DFT results

With AM05, we obtain for cubic B6Ba (Pm-3m, no. 221) (+3% biaxial strain parallel to (111)) an elastic strain energy of 18.90 meV/atom and a mean in-plane normal stress in the tension-positive convention of 8.995 GPa. Calculations on rhombohedral GeRu4Si3 (R3, no. 146) (-1.5% biaxial strain parallel to (0001)) with r2SCAN yield an elastic strain energy of 8.782 meV/atom and a mean in-plane normal stress in the tension-positive convention of -7.064 GPa. With SevenNet-l3i5 (machine-learned potential), we obtain for tetragonal HfO4Si (I-4m2, no. 119) (-1.5% biaxial strain parallel to (001)) an elastic strain energy of 4.701 meV/atom and a mean in-plane normal stress in the tension-positive convention of -4.393 GPa. With PET-OMat-S (machine-learned potential), we obtain for orthorhombic Al4As2PSb (Pmm2, no. 25) (+3% biaxial strain parallel to (001)) an elastic strain energy of 13.39 meV/atom and a mean in-plane normal stress in the tension-positive convention of 2.834 GPa. Calculations on monoclinic GaInS3 (C2/m, no. 12) (+2% biaxial strain parallel to (100)) with PBE yield an elastic strain energy of 3.883 meV/atom and a mean in-plane normal stress in the tension-positive convention of 1.426 GPa. Calculations on monoclinic Al3InO8Zn2 (Cm, no. 8) (-4.5% biaxial strain parallel to (010)) with PBE yield an elastic strain energy of 38.95 meV/atom and a mean in-plane normal stress in the tension-positive convention of -12.49 GPa. Calculations on trigonal CrN3Ti2 (P-3m1, no. 164) (uniaxially strained by +3% along [0001]) with SevenNet-0 (machine-learned potential) yield an elastic strain energy of 5.099 meV/atom and a uniaxial stress σ (positive in tension) of 5.422 GPa. Calculations on TaNbO5 (P2/m) (-0.5% biaxial strain in the (100) plane) with SevenNet-0 (machine-learned potential) yield an elastic strain energy of 0.551 meV/atom and a mean in-plane normal stress in the tension-positive convention of -1.388 GPa.